First-principles data

Q: What does r2SCAN meta-GGA give for RuCu (I41/amd)?
A: The resistivity times mean free path, ρλ (in the basal plane) is 6.359 10⁻¹⁶ Ω m² and the resistivity times mean free path, ρλ (along c) is 7.463 10⁻¹⁶ Ω m².

Task: estimate the GGA-PBEsol result for Rb4AuHCl2 (P2/m) (on the lattice of Cs4AuHCl2).
Answer: lowest optical phonon at the zone centre (negative if imaginary) 10.39 cm⁻¹

Task: estimate the r²SCAN+SOC result for the cesium zinc titanium telluride Cs2ZnTiTe4 (I-42m, #121) (remark: doubtful).
Answer: hole mass (harmonic mean over directions) 1.440 m_e

Task: estimate the WC result for HfWGe2Si2 (P4mm, #99) (in the NbWGe2Si2 lattice).
Answer: density of states within about 0.2 eV of the Fermi level 0.299 states/eV per atom

Task: estimate the MACE-MPA-0 (machine-learned potential) result for Li3PTeSe3 (Cm, #8).
Answer: bulk modulus 22 GPa

Task: estimate the DFT-LDA result for Ga3AlPAs3 (Pmm2, #25) (ε_biax = +1.5% in the (001) plane, all other strains zero).
Answer: energy relative to the unstrained cell 5.258 meV/atom and mean in-plane stress, positive in tension 2.539 GPa

Q: What does r²SCAN+rVV10 give for the copper silicide Cu4Si (I4/m, #87)?
A: The density of states within about 0.2 eV of the Fermi level is 0.244 states/eV per atom.

Task: estimate the GGA-PBEsol result for SnGeSi2O8 (Immm, #71).
Answer: mean electron mass 0.31 electron masses

Q: What does HSE06 hybrid DFT give for the yttrium titanium nitride YTi2N3 (I4/mmm, #139) (under an applied pressure of 6 GPa)?
A: The lowest optical phonon at the zone centre (negative if imaginary) is 199.4 cm⁻¹.

Q: What does r2SCAN meta-GGA give for CdSiF6 (R-3, #148) (-1% biaxial strain parallel to (10-10))?
A: The volume is 12.1 Å³ per atom.

Task: estimate the HSE06 hybrid DFT result for VTaNbIr intermetallic (F-43m, #216).
Answer: density of states within about 0.2 eV of the Fermi level 0.182 states/eV per atom

Q: What does DFT-LDA give for Cs2GeP2 (Ibam, #72) (-3.6% biaxial strain parallel to (100))?
A: The theoretical band gap is 0.91 eV.

Task: estimate the HSE06 hybrid DFT result for HgMg3Se3Te (P3m1, #156).
Answer: volume 28.6 Å³ per atom

Task: estimate the GGA-PBEsol result for MgTiIrAl intermetallic (F-43m, #216) (ε_biax = +2.4% in the (001) plane, all other strains zero).
Answer: theoretical smallest direct gap 1.183 eV

Q: What does r2SCAN meta-GGA give for velikite (Cu2HgSnS4) (+0.75% biaxial strain parallel to (001)) (remark: without LO-TO splitting)?
A: The top optical phonon is 341 cm⁻¹.

Q: What does PET-MAD-S 1.6 (machine-learned potential) give for Pt3PdSi2 (C222) (remark: doubtful)?
A: The volume is 15.4 Å³ per atom.